Task: estimate the DD-PBE0 on HSE06 geometries result for interstitial H next to interstitial O in HfZrO4 (space group Pc) (polar orthorhombic phase, Hf and Zr in alternate (001) planes, charge 0, spin 1/2, about C1 symmetry, nucleus: Hf with 8 O at 2.10 to 2.64 Å, 2.13 Å from the atom with the most spin) (remark: this charge is never the stable one; the isotropic part lacks core polarization).
Answer: ¹⁷⁷Hf isotropic hyperfine parameter a_iso -11.7 MHz and b(¹⁷⁷Hf) in A∥ = a + 2b 0.59 MHz

Task: estimate the harmonic transition-state theory on RPBE//rev-vdW-DF2 result for the reaction Ru(cymene)(chd)* → Ru(cymene)* + chd* on Ru(0001) precovered with 5.0 H per nm² (1.59 nm² cell, chd: 1,3-cyclohexadiene, cymene: p-cymene) (remark: the search may have missed a lower arrangement of the layer; the path may rise further; only an estimate, as no saddle converged; may be too fast, as any rise to the separated fragments isn't counted; the reactant is unbound in this method, so this means little).
Answer: log10 of the forward rate coefficient in s⁻¹ at 200 °C 2.8, log10 of the forward rate coefficient in s⁻¹ at 300 °C 4.5 and log10 of the forward rate coefficient in s⁻¹ at 400 °C 5.7

Q: What does transition-state theory on rev-vdW-DF2//r2SCAN+rVV10 give for the reaction RuCp2 → C10H9Ru* + H* (by C-H scission, with the H going to the surface's N; RuCp2 = bis(cyclopentadienyl)ruthenium) at a full inhibitor layer of bis(dimethylamino)dimethylsilane (bound by SiMe2(NMe2)2 → SiC4H12N* + C2H6N*; 1.1 per nm²) on clean TiN(100) surface (1.78 nm² supercell, gas pressure 10 Pa) (remark: not checked against measurements; its electronic state is in doubt; the product can fall back, so it assumes a further step that takes 1 s; with estimated vibrations)?
A: The log10 of the net rate per site in s⁻¹ at 150 °C, ignoring competing reactions is -21.4, the log10 of the net rate per site in s⁻¹ at 250 °C, ignoring competing reactions is -19.7 and the log10 of the net rate per site in s⁻¹ at 350 °C, ignoring competing reactions is -18.4.

Q: What does PBEsol on rescaled r2SCAN geometries (VASP) give for Ge replacing As at the coherent twin interface with (111) twin plane in BAs (space group F-43m) (twinned by rotation, not reflection, net charge -1) (remark: not checked against measurements; uncertain by about 0.005 eV from the potential step across the fault)?
A: The dopant segregation energy at the site closest to the fault plane, taken from the side of the polar fault with the lower dopant energy, negative values meaning segregation is favored is -0.017 eV.